Simulation summary

## (010) monoclinic ordered Hf0.5Ti0.5Se2 surface (Pc, monoclinic), 6.5 Å thick film
MACE-MPA-0 (machine-learned potential) results
remark: doubtful
surface energy: 0.05 J/m²

## PdNiGe2, (100) film, about 9 Å thick (on the ordered crystal's own axes), with Pt for the outermost Ni
PBEsol results
work function: 4.84 eV

## cubic Ca4SeO3 (Pm-3m, cubic)
PBEsol results
transverse speed of sound in a polycrystal: 4.071 km/s
elastic Debye temperature: 519.8 K

## monoclinic Al2In2BP5 (Cm, monoclinic)
PBE results
remark: doubtful: the cell and its end members may not have kept one structure
energy of mixing from In4BP5 and Al4BP5 in the Cm structure: 8.098 meV/atom

## orthorhombic iodine(III) fluoride (Cmc2_1, orthorhombic)
HSE06 results
calculated band gap: 3.25 eV

## cubic gallium(III) antimonide, neutral Ga-site vacancy, Sb-rich case, periodic cell with 32 atoms
PBE results
remark: doubtful
formation energy: 1.26 eV

## Pt2Pd3 (Immm), (001) surface, 13.9 Å film
MACE-MPA-0 (machine-learned potential) results
surface energy: 1.76 J/m²

## trigonal Ti4Al2CN (P-3m1, trigonal)
PBEsol results
volume: 13.2 Å³ per atom